Simulation summary

| formula | space group | case | method | peak figure of merit with holes at 300 K for the calculated lattice |
|---|---|---|---|---|
| Ag2MgSnTe4 | I-4, No. 82 | temperature: 300 | derived from AMSET without the carriers' screening of phonons (r2SCAN's bands fitted to HSE06's, with spin-orbit coupling), and from the phonons' Boltzmann equation (r2SCAN) | 0.20 |
| ordered CdTe0.875Se0.125 | F-43m, No. 216 | - | derived from AMSET without the carriers' screening of phonons (r2SCAN's bands fitted to HSE06's, with spin-orbit coupling), and from the phonons' Boltzmann equation (r2SCAN+rVV10) | 0.05 |
| MgSb2 | I4122 | temperature: 300 | derived from AMSET without the carriers' screening of phonons (r2SCAN's bands fitted to HSE06's, with spin-orbit coupling), and from the phonons' Boltzmann equation (r2SCAN+rVV10) | 0.26 |
| BaCu2SnSe4 | Ama2, No. 40 | - | derived from AMSET without the carriers' screening of phonons (r2SCAN's bands fitted to HSE06's, with spin-orbit coupling), and from the phonons' Boltzmann equation (r2SCAN+rVV10) | 0.15 |
| NaGe3P3 | Pmc21, No. 26 | temperature: 300 | derived from AMSET without the carriers' screening of phonons (r2SCAN's bands fitted to HSE06's, with spin-orbit coupling), and from the phonons' Boltzmann equation (r2SCAN+rVV10) | 0.10 |
| ordered Mg0.5Cd0.5Sb2 | F222, No. 22 | temperature: 300 | derived from AMSET without the carriers' screening of phonons (r2SCAN's bands fitted to HSE06's, with spin-orbit coupling), and from the phonons' Boltzmann equation (r2SCAN+rVV10) | 0.37 |